Calculations on α-PbO2-structured TiO2 with 2 In_Ti and 1 Mo_Ti substitutions in 8 formula units (most favorable arrangement found, no external stress) with r2SCAN+rVV10 (remark: this method missed its lab check; these methods wrongly put other TiO2 phases below rutile; the α-PbO2-type cell's phonons weren't tested) yield an energy relative to rutile of -70.2 meV per formula unit.
Calculations on nickel nitride (space group P6_322) (r2SCAN-optimized geometry) with r2SCAN + Boltzmann transport with a constant mean free path (remark: not checked against measurements) yield a relative resistivity change in a transverse magnetic field (orbital effect, averaged over three axes, B times mean free path of 100 T nm) of 0.84 %, a relative resistivity change in a transverse magnetic field (orbital effect, averaged over three axes, B times mean free path of 1000 T nm) of 24 %, a longitudinal orbital MR ratio [ρ(B) − ρ(0)]/ρ(0) at Bℓ = 100 T nm, three-axis mean of 0.31 % and a longitudinal orbital MR ratio [ρ(B) − ρ(0)]/ρ(0) at Bℓ = 1000 T nm, three-axis mean of 8.1 %.
With r2SCAN+rVV10//rev-vdW-DF2, we obtain for O2* → 2 O* on O-precovered Ir(111) (5.8 O/nm²) (1.03 nm² of surface per periodic cell) (remark: the same calculation in rev-vdW-DF2 missed its lab check on clean surfaces' barriers; any barrier to entering the layer is left out) a transition-state level on the energy profile, with the gas-phase reactant as zero of -1.08 eV.
Calculations on trichloro(cyclopentadienyl)hafnium adsorbed on clean (111) surface of platinum (cell footprint 1.07 nm²) with transition-state theory on r2SCAN+rVV10 (remark: its electronic state is in doubt) yield an Arrhenius activation energy E_a,des for desorption of the intact molecule, T = 250 °C of 1.89 eV, a log10 of the desorption prefactor of the molecularly adsorbed species in s⁻¹ at 250 °C of 18.6, a common logarithm of k_des in s⁻¹ for the molecularly adsorbed species leaving intact at 150 °C of -4.0, a common logarithm of k_des in s⁻¹ for the molecularly adsorbed species leaving intact at 250 °C of 0.3, a common logarithm of k_des in s⁻¹ for the molecularly adsorbed species leaving intact at 350 °C of 3.3 and a common logarithm of k_des in s⁻¹ for the molecularly adsorbed species leaving intact at 450 °C of 5.3.
Calculations on the gas-phase protolysis Ru(CH3)Cp(CO)2 + CH3OH → Ru(CH3O)Cp(CO)2 + CH4 with PW6B95-D3(BJ)//ωB97X-D3(BJ) (remark: the same calculation in ωB97M-V missed its lab check on activation energies) yield an enthalpic barrier at 298 K from infinitely separated reactants along the singlet reaction path of 202.9 kJ/mol.
Calculations on Bi at the Zn position in indium gallium zinc oxide (space group R3m) with G₀W₀@r2SCAN + r2SCAN relaxation energies (remark: spin-orbit coupling matters here, and is left out; the host's gap may be too narrow; not converged with the cell's size; not checked against measurements) yield a charge-state transition level (1+/2+) referenced to the VBM of 1.33 eV.
With PBEsol on HSE06 geometries, we obtain for a Si dangling bond (backed by three O) with added Cl (charge 0; 2.9 Å into the amorphous SiO2 from the interface; nearest its centre are Si at 1.0 Å, Cl at 1.0 Å and O at 2.1 Å) in a stack of Si(001) with an overlayer of SiO2 (remark: atoms' shifts narrowly missed their lab check; one small model of the interface) a defect-induced initial-state ΔE_B(O 1s) for one atom at a distance of 3.7 Å from the defect center of 0.05 eV, a mean initial-state Si 2p core-electron binding energy shift (ΔCEBE) induced by the defect on 2 atoms lying 3.7 Å from its centre of 0.09 eV, a defect-induced initial-state ΔE_B(Si 2p) for one atom at a distance of 3.8 Å from the defect center of 0.01 eV, a defect-induced initial-state ΔE_B(O 1s) for one atom at a distance of 3.9 Å from the defect center of -0.09 eV, a defect-induced initial-state ΔE_B(O 1s) for one atom at a distance of 4.3 Å from the defect center of 0.08 eV and a defect-induced initial-state ΔE_B(O 1s) for one atom at a distance of 4.4 Å from the defect center of 0.08 eV.
With HSE06 (partly with r2SCAN force constants) + T-matrix and Boltzmann transport, we obtain for Fe at the Ga position in corundum-type gallium(III) oxide (defect conc. 1E20/cm³, zero charge, 5 unpaired e⁻, directional avg.) (remark: the same calculation in r2SCAN missed its lab check; leaves out scattering by the defect's spin or reorientation) a κ_lat at 300 K with the defects modeled as pure mass disorder of 14.6 W/(m·K) and a κ_L (300 K, defect IFC perturbation only) of 14.6 W/(m·K).